* PdNiSi2 [Pmn2_1]: LDA V/N 13.0 A^3/atom
* Nb2ZrO6 [Immm], biaxially strained by -2.25% in the (001) plane: PBE V/N 10.3 A^3/atom